Simulation summary

4H-carborundum, antisite C on the Si sublattice paired with the C self-interstitial, 4H polytype, charge -1, spin 1/2, on the quasi-cubic site of Si, about Cs symmetry, nucleus: C with 1 C at 1.54 Å and 3 Si at 1.88 to 1.99 Å, 1.54 Å from the atom with the most spin
functional: PBEsol on HSE06 geometries
isotropic ¹³C hyperfine coupling a: -14.1 MHz
axial ¹³C hyperfine coupling b (A∥ = a + 2b): 2.57 MHz
net spin on the atom (in its Voronoi cell): 0.033 electrons

diamond (carbon), substitutional N paired with substitutional S, charge +2, spin 1/2, about C3v symmetry, nucleus: C with 4 C at 1.52 to 1.55 Å, 2.3 Å from the atom with the most spin, mean of 3 alike
functional: DD-PBE0 on HSE06 geometries
isotropic ¹³C hyperfine coupling a: 8.54 MHz
axial ¹³C hyperfine coupling b (A∥ = a + 2b): 1.54 MHz
net spin on the atom (in its Voronoi cell): 0.010 electrons